Simulation summary

* NbLi2NaSi4O12 [P2/c]: r²SCAN net magnetic moment 0.00 μB per atom
* CoNi4Cu11 [P4/mmm]: r²SCAN calculated band gap 0.00 eV